{"formula": "Ga2O3 (amorphous)", "case": "Ga atom (neighbours O at 1.90, 1.91 and 1.91 Å; H at 2.13 Å; nearest metal Ga at 2.96 Å; 1.97 Å from the defect) with the most spin in its sphere at an O vacancy holding one H (charge 0; as H on metal; the missing O was bonded to 3 Ga; nearest metals Ga at 1.8 Å, Ga at 2.0 Å, Ga at 2.2 Å, Ga at 3.2 Å and Ga at 3.3 Å)", "xc": "LAK on r²SCAN geometries", "remark": "not checked against measurements; a learned potential made the glass; the isotropic part lacks core polarization; this form is never the stable one in HSE06", "isotropic ⁶⁹Ga hyperfine coupling [MHz]": 4836, "principal ⁶⁹Ga hyperfine value (smallest in size) [MHz]": 4758, "principal ⁶⁹Ga hyperfine value (middle in size) [MHz]": 4761, "principal ⁶⁹Ga hyperfine value (largest in size) [MHz]": 4990}